DFT results

LAK on r2SCAN geometries predicts that an O atom (bonded to 2 Ga and 1 Zn; 2.66 Å from the defect) at interstitial H (charge +1; as a hydroxyl; nearest metals Zn at 2.5 Å, Zn at 2.5 Å, In at 2.8 Å, In at 2.8 Å and Ga at 2.9 Å) in a-InGaZnO$_{4}$ (low density, 5.24 g/cc) (remark: such values missed their lab check; a learned potential made the glass; includes a lasting rearrangement of the glass) has a C_Q (e²qQ/h) of ¹⁷O of -6.10 MHz.